Within HSE, anti-La2O3-type magnesium nitride (-3% biaxial strain parallel to (11-20)) is found to have a conduction-band effective mass of 0.22 m₀.